| compound | theory | VBO (film relative to the substrate) [eV] | CBO (film relative to the substrate) [eV] |
|---|---|---|---|
| Sr₂NI(0001)/LiF(100) heterointerface | r2SCAN+rVV10 with HSE06 band edges | 3.12 | -5.93 |